DFT results

Calculations on a (100)-oriented film of Ta<sub>2</sub>WB<sub>2</sub> (~12 Å thick, indexed on the ordered crystal's axes, outermost Ta replaced by Ti) with PBEsol yield a nearest-neighbor distance averaged over all atoms of 2.167 Å, a distance between the outermost atomic planes of 10.93 Å and a distance from a substituent to the closest unsubstituted atom of the slab of 2.290 Å. Calculations on a neutral native Ti interstitial in TiMo<sub>3</sub>Te<sub>8</sub> [P-6m2] (supercell of 36 atoms) with r²SCAN+SOC yield an electronic density of states near the Fermi level (within about 0.4 eV) of 0.258 states/eV per atom. With mTASK, we obtain for a neutral P vacancy (site 3 of 4) in Ga<sub>3</sub>Al<sub>5</sub>P<sub>4</sub>As<sub>4</sub> [R3m] (supercell of 48 atoms) a maximum local spin moment of 0.175 μ_B. With HSE06, we obtain for a Ge-on-As substitution in BaMgAsF [P4/nmm] (sublattice concentration 1/8) (remark: doubtful) a total spin magnetic moment of the cell of 1 μ_B and a maximum local spin moment of 0.256 μ_B. Calculations on a neutral Ag-on-Au antisite in AuAg<sub>2</sub> [I4/mmm] (supercell of 27 atoms) with r2SCAN yield an electronic density of states near the Fermi level (within about 0.4 eV) of 0.270 states/eV per atom. With PET-OMAD-S (machine-learned potential), we obtain for MgSc<sub>2</sub>Zn [P4mm] an isotropic shear modulus μ (Hill approximation) of 34.97 GPa, a Young's modulus E in the Hill approximation of 85.52 GPa, a stiffness matrix element C11 of 88.49 GPa, a stiffness matrix element C12 of 20.70 GPa, a stiffness matrix element C13 of 41.49 GPa and a stiffness matrix element C33 of 79.58 GPa. Calculations on a (11-20)-oriented HfPd<sub>4</sub>Al<sub>3</sub> surface [R-3m] (6.6 Å thick) with HSE06 yield a calculated E<sub>g</sub> of 0.0 eV. Calculations on Ta<sub>4</sub>Ga<sub>2</sub>N [Pbam] with SevenNet-l3i5 (machine-learned potential) yield a volume of 16 Å³/atom. Calculations on a neutral N vacancy (site 3 of 6) in Zr2Ti3CrN6 [Amm2] (24-atom cell) with HSE06 yield an electronic density of states near the Fermi level (within about 0.4 eV) of 0.269 states/eV per atom, a spin polarisation of the electronic states near the Fermi level of -1.97 %, a total spin magnetic moment of the cell of 5.922 μ_B and a maximum local spin moment of 2.757 μ_B. With r2SCAN, we obtain for the (010) surface of Ba3Ga2Ge2 [Immm] (5.0 Å film) a nearest-neighbor distance averaged over all atoms of 2.844 Å, a z<sub>max</sub> − z<sub>min</sub> of the slab's atomic positions of 4.970 Å and a min. internuclear distance of 2.540 Å. With SOGGA, we obtain for a (11-20)-oriented TaCoNiSi<sub>3</sub> surface [R3m] (9.6 Å thick) an electron work function of 4.5 eV. With PET-MAD-S 1.6 (machine-learned potential), we obtain for BaSr<sub>3</sub>Cd<sub>4</sub>Sb<sub>4</sub>Br<sub>4</sub> [Pm] a volume of 33 Å³/atom. Calculations on a (101)-oriented SrGaAlS<sub>4</sub> surface [P4/nbm] (9.2 Å thick) with PBEsol+D3(BJ) yield a CBM depth below vacuum of 3.5 eV. With TASK, we obtain for Be substituting for Pt in PtTe2 [P-3m1] (1 in 9) an electronic density of states near the Fermi level (within about 0.4 eV) of 0.297 states/eV per atom. With mBEEF, we obtain for Mo8CP3 [P422] (remark: doubtful: it includes the strain energy of another functional's geometry) a formation energy per atom of -0.1 eV per atom. Calculations on the (11-20) surface of Nb2WTiC4 [R3m] (6.2 Å film) with r2SCAN yield an electronic density of states near the Fermi level (within about 0.2 eV) of 0.444 states/eV per atom. Calculations on a (10-10)-oriented Rh<sub>5</sub>Co surface [P-3m1] (6.9 Å thick) with HSE06 yield a net magnetic moment μ of 1.5 μB/atom. Calculations on a (100)-oriented LaPdGe<sub>2</sub>Si surface [I4mm] (6.7 Å thick) with rev-vdW-DF2 yield an electronic density of states near the Fermi level (within about 0.2 eV) of 0.613 states/eV per atom. With r2SCAN, we obtain for Nb<sub>2</sub>Rh<sub>3</sub>Zn [P4/mmm] an electronic density of states near the Fermi level (within about 0.4 eV) of 0.752 states/eV per atom. Calculations on a (100)-oriented film of Ti<sub>2</sub>NbC (~10 Å thick, indexed on the ordered crystal's axes, outermost Ti replaced by Cr) with r2SCAN yield a calculated E<sub>g</sub> of 0.0 eV. With TM, we obtain for a (010)-oriented Y<sub>5</sub>TeSe<sub>5</sub> surface [C2/m] (8.6 Å thick) an electronic density of states near the Fermi level (within about 0.2 eV) of 0.368 states/eV per atom. Calculations on a neutral Ca vacancy (site 2 of 4) in Ca<sub>7</sub>Sn<sub>2</sub>GeN<sub>2</sub> [Cmmm] (relative to the pure elements, supercell of 24 atoms) with r2SCAN yield a formation energy of 2.8 eV. Calculations on a (11-20)-oriented KZnSb surface [P6<sub>3</sub>/mmc] (9.0 Å thick) with GAM yield an IP of 3.8 eV. Calculations on Mg<sub>2</sub>Ag<sub>4</sub>SnGeSe<sub>8</sub> [C2] with r2SCAN yield an average nearest-neighbor distance around Ge (CN = 4) of 2.389 Å and an average nearest-neighbor distance around Sn (CN = 4) of 2.546 Å. Calculations on a (010)-oriented LaYIrGa surface [Amm2] (8.3 Å thick) with HSE06 yield a calculated E<sub>g</sub> of 0.0 eV. With HSE06, we obtain for the (110) surface of TaRhAl2 [P4/mmm] (16.5 Å film) a calculated E<sub>g</sub> of 0.0 eV. Calculations on a C-on-N substitution in InGa<sub>3</sub>N<sub>2</sub>As<sub>2</sub> [Cmm2] (sublattice concentration 1/8) with r2SCAN yield an electronic density of states near the Fermi level (within about 0.4 eV) of 0.130 states/eV per atom. With EV93, we obtain for a Pd-on-Ni substitution (site 1 of 2) in Zr<sub>2</sub>Ni<sub>2</sub>P<sub>3</sub> [P-1] (sublattice concentration 1/8) an electronic density of states near the Fermi level (within about 0.4 eV) of 0.452 states/eV per atom. With rVV10, we obtain for a Cr-on-Ag substitution in AgNCO [P2<sub>1</sub>/m] (sublattice concentration 1/8) a ΔE<sub>sub</sub> of 0.5 eV. Calculations on a (100)-oriented YScIn<sub>2</sub>N<sub>4</sub> surface [I-4m2] (4.7 Å thick) with HSE06 yield a CBM depth below vacuum of 2.5 eV. With r²SCAN+D3(BJ), we obtain for PdPt<sub>5</sub>AlIn [Immm] a volume of 15 Å³/atom. Calculations on Sc8Sn2SeS5 [Immm] with PBEsol yield an aggregate shear-wave velocity V<sub>S</sub> of 3.306 km/s and a θ<sub>D</sub>^el of 408.8 K.